Computed values

Formula	Symmetry	System	Functional	Remark	Direct multiphonon capture cross-section at 300 K (hole capture at charge -2) [cm²]	Direct multiphonon capture cross-section at 150 K (hole capture at charge -2) [cm²]	Direct multiphonon capture cross-section at 450 K (hole capture at charge -2) [cm²]	Direct multiphonon capture coefficient at 300 K (hole capture at charge -2) [cm³/s]	Activation energy of the capture cross-section near 300 K (hole capture at charge -2) [eV]
monoclinic HfO₂	P2₁/c	H–H defect pair (Hᵢ–Hᵢ), total spin moment of 1 μB in the -1 charge state and 0 μB in the -2 charge state, with a metastable structure in the -1 charge state	HSE06 + one-dimensional multiphonon theory	one charge is never the lowest (negative U); it has rearranged away from the named sites; the pair isn't bound at some charges; the carrier changes its orbital on the way; the host also self-traps holes; from an extrapolated curve; other routes probably dominate; depends on where the coupling is taken; such values missed their lab check badly, and real capture can be far faster	5.5e-16	3e-16	1.2e-15	3.6e-09	0.04